Calculated properties

| crystal | theory | remark | thermochemical threshold energy at 0 K [eV] |
|---|---|---|---|
| gas-phase ion-pair formation e⁻ + AlMe(NHtBu) → AlMe⁺ + NHtBu⁻ + e⁻ | r2SCAN-D4//ωB97X-D3(BJ) | not checked against measurements | 9.77 |
| gas-phase DEA reaction HfCl3(OH) + e⁻ → HfCl2(OH)⁻ + Cl | r2SCAN-D4//ωB97X-D3(BJ) | not checked against measurements | 4.40 |
| gas-phase dissociative electron attachment e⁻ + Mo(allyl)(CO) → Mo(allyl)⁻ + CO | CCSD(T)//ωB97X-D3(BJ) | not checked against measurements; some of this molecule's thresholds have a large triples correction; a ground state's spin is unsure | 0.90 |
| the gas-phase dissociative electron attachment e⁻ + WSF3 → WF3⁻ + S | r2SCAN-D4//ωB97X-D3(BJ) | not checked against measurements | 4.16 |